Ti-Co-Al compound TiCo₃Al₂ (Cmmm, orthorhombic); DFT-r2SCAN; calculated Eg: 0.0 eV